Calculated properties

Q: What does HSE06 hybrid DFT give for the Ga_Sn–Ga_Sn complex in rutile stannic oxide (charge -1, spin 1/2, about Cs symmetry, nucleus: Sn with 6 O at 2.06 to 2.08 Å, 4.68 Å from the atom with the most spin) (remark: the isotropic part lacks core polarization)?
A: The tin-119 hyperfine tensor eigenvalue with the smallest absolute value is 17.8 MHz, the ¹¹⁹Sn HFC tensor principal value (second largest in magnitude) is 17.9 MHz and the A(¹¹⁹Sn) principal value (largest in magnitude) is 19.4 MHz.

Task: estimate the HSE06 hybrid DFT result for the N_O–Sn_Ga complex in monoclinic gallia (charge +1, spin 1/2, on the Ga site with 6 O at a mean 2.00 Å and the O site with 3 Ga at a mean 1.87 Å, about Cs symmetry, nucleus: Sn with 5 O at 2.03 to 2.11 Å and 1 N at 2.05 Å, part of the defect, 2.05 Å from the atom with the most spin) (remark: the isotropic part lacks core polarization).
Answer: tin-119 hyperfine tensor eigenvalue with the smallest absolute value 326 MHz, ¹¹⁹Sn HFC tensor principal value (second largest in magnitude) 335 MHz and A(¹¹⁹Sn) principal value (largest in magnitude) 360 MHz

Q: What does HSE06 hybrid DFT give for the B_C–Sn_C complex in diamond (carbon) (charge 0, spin 1/2, about C3v symmetry, nucleus: Sn with 6 C at 1.89 to 2.56 Å and 1 B at 1.94 Å, part of the defect, 1.94 Å from the atom with the most spin) (remark: the isotropic part lacks core polarization)?
A: The tin-119 hyperfine tensor eigenvalue with the smallest absolute value is -1028 MHz, the ¹¹⁹Sn HFC tensor principal value (second largest in magnitude) is -1028 MHz and the A(¹¹⁹Sn) principal value (largest in magnitude) is -2339 MHz.

Q: What does HSE06 hybrid DFT give for the Sn_Si–Naᵢ complex in low quartz (silicon dioxide) (charge 0, spin 1/2, about C1 symmetry, nucleus: Sn with 4 O at 1.99 to 2.05 Å, part of the defect and with the most spin) (remark: the isotropic part lacks core polarization)?
A: The tin-119 hyperfine tensor eigenvalue with the smallest absolute value is -14081 MHz, the ¹¹⁹Sn HFC tensor principal value (second largest in magnitude) is -14146 MHz and the A(¹¹⁹Sn) principal value (largest in magnitude) is -14801 MHz.

Task: estimate the HSE06 hybrid DFT result for the Sn_Si–Niᵢ complex in elemental silicon (charge +1, spin 1/2, about Cs symmetry, nucleus: Sn with 4 Si at 2.51 to 2.66 Å and 1 Ni at 2.52 Å, part of the defect, 2.52 Å from the atom with the most spin) (remark: sensitive to the k-mesh; the isotropic part lacks core polarization).
Answer: tin-119 hyperfine tensor eigenvalue with the smallest absolute value 65.1 MHz, ¹¹⁹Sn HFC tensor principal value (second largest in magnitude) 76.5 MHz and A(¹¹⁹Sn) principal value (largest in magnitude) -296 MHz